crystal & space group & theory & real permittivity ε′ at 633 nm & ε$_{2}$ at 633 nm \\
\hline
Sr$_{3}$Ni$_{2}$Cu$_{2}$Sb$_{4}$ & #164 & r2SCAN+rVV10 & 8.1 & 7.3 \\
Sc$_{3}$CSbN & #164 & r2SCAN & -0.64 & 14 \\
KHf$_{2}$S$_{4}$ & #10 & r2SCAN+rVV10 & 4.4 & 0.17 \\
Ti4NiSi & P4/mcc & r2SCAN & -1.1 & 21 \\